Calculated properties

When Ge substituting for Al (GeAl) in α-Al<sub>2</sub>O<sub>3</sub> (total magnetization (μB): 0 for q = +1, 1 for q = 0) is calculated with r2SCAN + one-dimensional multiphonon theory with HSE06 coupling (remark: one charge is never the lowest (negative U); from an extrapolated curve; near or past the s-wave limit, so it only shows fast capture; such values missed their lab check badly, and real capture can be far faster), the σ<sub>n</sub>(T = 300 K) for direct multiphonon capture of an electron at a defect of charge +1 is 1.2e-12 cm². When Cu on Si's site in Si2N2O (Cmc21) (net spin 4 μB at charge +1 and 3 μB at charge 0) is calculated with r2SCAN + one-dimensional multiphonon theory with HSE06 coupling (remark: one charge would lose its carrier to a band; such values missed their lab check badly, and real capture can be far faster), the direct multiphonon hole capture cross-section at room temperature, charge state 0 is 8.8e-19 cm². When Ni on Zr's site in monoclinic ZrO2 (P21/c) (net spin 2 μB at charge +2 and 1 μB at charge +1, in a metastable form at charge +2) is calculated with DD-r2SCAN + one-dimensional multiphonon theory with HSE06 coupling (remark: the same atoms are lower as another defect; the host also self-traps holes; from an extrapolated curve; such values missed their lab check badly, and real capture can be far faster), the direct multiphonon hole capture cross-section at room temperature, charge state +1 is 1.7e-16 cm². When the vacancy–Sc complex (VSi–ScSi) in 4H-SiC (No. 186) (Si(k) and Si(k) sites, total magnetization 1 μ_B (q = 0) and 2 μ_B (q = -1)) is calculated with HISS + one-dimensional multiphonon theory with HSE06 coupling (remark: the same atoms are lower as another defect; the spin is unsure; may be a broken-symmetry spin state; from an extrapolated curve; other routes probably dominate; such values missed their lab check badly, and real capture can be far faster), the direct multiphonon hole capture cross-section at room temperature, charge state -1 is 3.1e-16 cm². We ran r2SCAN + one-dimensional multiphonon theory with HSE06 coupling on the vacancy–Ti complex (VO–TiGa) in beta-Ga<sub>2</sub>O<sub>3</sub> (No. 12) (mean bond lengths 2.00 Å to the 6 O neighbours of the Ga site and 1.87 Å to the 3 Ga neighbours of the O site, net magnetization 0 μB at charge +1 and 1 μB at charge 0) (remark: the pair isn't bound at some charges; the host also self-traps holes; other routes probably dominate; such values missed their lab check badly, and real capture can be far faster) and found that its direct multiphonon hole capture cross-section at room temperature, charge state 0 is 1.2e-23 cm². When Te substituting for O (TeO) in bixbyite In<sub>2</sub>O<sub>3</sub> (No. 206) (total magnetization (μB): 0 for q = +2, 1 for q = +1) is calculated with DD-r2SCAN + one-dimensional multiphonon theory with HSE06 coupling (remark: one charge is never the lowest (negative U); from an extrapolated curve; other routes probably dominate; such values missed their lab check badly, and real capture can be far faster), the σ<sub>n</sub>(T = 300 K) for direct multiphonon capture of an electron at a defect of charge +2 is 2.1e-15 cm². We ran HISS + one-dimensional multiphonon theory with HSE06 coupling on the F–F complex (F<sub>i</sub>–F<sub>O</sub>) in InGaZnO<sub>4</sub> (No. 10) (cation-ordered cell, O site with 2 Ga + 2 Zn neighbours and average bond length 1.99 Å, M = 1 μB at charge +1, M = 0 μB at charge 0) (remark: other routes probably dominate; such values missed their lab check badly, and real capture can be far faster) and found that its σ<sub>n</sub>(T = 300 K) for direct multiphonon capture of an electron at a defect of charge +1 is 2.1e-18 cm². When the Sc–F complex (ScGa–FN) in hexagonal GaN (total magnetization (μB): 1 for q = +1, 0 for q = 0) is calculated with HSE06 + one-dimensional multiphonon theory (remark: one charge is never the lowest (negative U); it has rearranged away from the named sites; from an extrapolated curve; such values missed their lab check badly, and real capture can be far faster), the direct multiphonon hole capture cross-section at room temperature, charge state 0 is 6.2e-19 cm², the direct multiphonon hole capture cross-section at 150 K, charge state 0 is 5e-20 cm², the direct multiphonon hole capture cross-section at 450 K, charge state 0 is 3.6e-18 cm², the nonradiative hole capture coefficient at room temperature, direct multiphonon emission, for a centre initially in charge state 0 is 6.2e-12 cm³/s and the activation energy of the hole capture cross section near 300 K for charge state 0 is 0.11 eV.